compound, system, functional, remark, "total IR int. of their str. modes (after step, out-of-plane E-field) [km/mol]"
hydroxylated monoclinic HfO2(-111) slab carrying 2.3 bridging and 2.3 terminal OH groups per square nanometer, "those unreacted O-H bonds that were held in place (1 per cell) around the step (O)2HfCl2* + H2O → (O)2HfCl(OH)* + HCl (earlier: HfCl4 binds at O-H and loses Cl as HCl, then the grafted group loses Cl as HCl to another O-H), 1.3 nm² surface cell", finite-field PBEsol, not checked against measurements; the product may have lower forms; each bond is taken as a local mode, 8